First-principles data

1. IrAl3 (space group P42/mnm), (100) surface, 13.1 Å film: v2-sregTM electron work function 4.43 eV